CsK₂RhO₄ [I4̄2m, no. 121]; r²SCAN; mh (∥ ab): 5.7 mₑ
CaZnSnO₄ [Imma, no. 74]; r²SCAN; hole eff. mass (a direction): 0.79 mₑ; hole effective mass along the b axis: 14 mₑ; c-axis hole effective mass: 39 mₑ